Simulation summary

| crystal | symmetry | case | theory | result |
|---|---|---|---|---|
| rhombohedral KLaNBr | R3m, No. 160 | +0.8% equibiaxial strain in (11-20) | DFT (PBEsol) | lowest q = 0 optical phonon frequency ν<sub>opt</sub> (minus sign if imaginary) 68.21 cm⁻¹; mean electronic dielectric constant ε<sub>∞</sub> 4.901; zero-frequency electronic refractive index (directional average) 2.214 |
| Ga2AlP2N | P3m1 | - | DFT (PBE) | lowest q = 0 optical phonon frequency ν<sub>opt</sub> (minus sign if imaginary) 74.44 cm⁻¹ |